First-principles data

HSE gives Sn on In's site next to Zn on Ga's site in InGaZnO4 (space group P2/m) (Ga and Zn ordered in rows, charge +1, spin 1/2, on the In site with 6 O at a mean 2.19 Å, about Cs symmetry, nucleus: Sn with 6 O at 2.07 to 2.11 Å, part of the defect, 5.81 Å from the atom with the most spin) (remark: the isotropic part lacks core polarization) an isotropic ¹¹⁹Sn hyperfine coupling constant A$_{iso}$ of 3.74 MHz and an axial component b of the tin-119 hyperfine tensor (A∥ = A$_{iso}$ + 2b) of -0.18 MHz. r²SCAN predicts that tetragonal (P42/nmc) Hf0.5Zr0.5O2 with Gd on 12.5% of the cation sites, Ge on 6.25% of the cation sites and compensating vacancies on 3.12% of the O sites (stress-free, one quasi-random Hf13Zr13Gd4Ge2O62 cell) (remark: not checked against measurements; 4f levels left out) has a calculated electronic band gap (counting any defect levels) of 4.38 eV. r²SCAN molecular dynamics predicts that one impact of a neutral 15 eV Ar atom on Si(100)-(2×1), with one Cl on each dimer atom (incident along the normal, aimed at a point 0.1 Å from the highest Si atom, on a line that passes 0.75 Å from Cl 1.9 Å above the top and 0.10 Å from Si at the top, slab at 0 K, depths below the host's highest atom, negative above it) (remark: one trajectory, not a mean) has a projectile KE after 1.3 fs of 15.01 eV, a projectile KE after 8.9 fs of 14.94 eV, a projectile KE after 16.6 fs of 14.00 eV, a projectile KE after 25.1 fs of 8.85 eV, a projectile KE after 29.3 fs of 5.33 eV and a projectile KE after 38.8 fs of 2.80 eV. HSE gives the (N$_{O}$ + Ge$_{In}$) complex in bixbyite indium sesquioxide (space group No. 206) (charge +1, spin 1/2, on the In site with 6 O at a mean 2.18 Å, about C1 symmetry, nucleus: In with 5 O at 2.13 to 2.32 Å and 1 N at 2.25 Å, 2.25 Å from the atom with the most spin) (remark: this charge is never the stable one; the isotropic part lacks core polarization) an A(¹¹⁵In) principal value (smallest in magnitude) of -143 MHz, an intermediate-magnitude principal value of the ¹¹⁵In hyperfine tensor of -145 MHz and an A(¹¹⁵In) principal value (largest in magnitude) of -155 MHz. HSE06 on r²SCAN geometries gives an O atom (bonded to 2 In and 1 Zn; 3.04 Å from the defect) at an O vacancy holding one H (charge -1; as H on metal; the missing O was bonded to 2 Ga and 2 Zn; nearest metals Ga at 1.3 Å, Zn at 1.8 Å, Zn at 2.0 Å, Zn at 3.1 Å and Ga at 3.6 Å) in amorphous 1:3:6 indium-gallium-zinc oxide (remark: such values missed their lab check; a learned potential made the glass; metals trap two of the electrons, and in HSE06 such forms are almost never as stable as charge +1; includes a lasting rearrangement of the glass) a ¹⁷O quadrupolar coupling constant C_Q of -4.50 MHz. r²SCAN+rVV10 predicts that one NH3 molecule in sp²-bonded amorphous BN (at one cell's bottleneck, in a ring of 8 B and 8 N atoms, centred 2.24 Å from the nearest atom of the undisturbed glass, closest contact H to N 2.07 Å, at the transition state) (remark: the glass is a bond-switching model; for the intact gas, which may also react with the glass; a lower path may be missing) has a net Bader charge on the molecule of 0.01 e, an internuclear distance of the longest bond in the molecule of 1.018 angstrom, a maximum atomic displacement of the glass of 0.39 angstrom and a glass strain energy of 0.70 eV. rev-vdW-DF2//r²SCAN+rVV10 gives Si(OEt)4 adsorbed on hydroxylated monoclinic HfO2(-111), with 2.3 terminal OH, 2.3 bridging OH and 2.3 H2O per nm² (coverage 0.76 per nm², intact) (remark: not checked against measurements) an energy of adsorption, negative when adsorption is favorable of -1.09 eV. LAK on r²SCAN geometries gives an In atom (bonded to 6 O; 3.58 Å from the defect) at an O vacancy holding two H (charge 0; as two H on metals; the missing O was bonded to 3 In and 1 Zn; nearest metals In at 2.1 Å, In at 2.1 Å, In at 2.1 Å, In at 3.3 Å and In at 3.8 Å) in amorphous 4:1:1 indium-gallium-zinc oxide (remark: such values missed their lab check, which had only other elements; a learned potential made the glass; includes a lasting rearrangement of the glass) a C_Q(¹¹⁵In) of 126 MHz.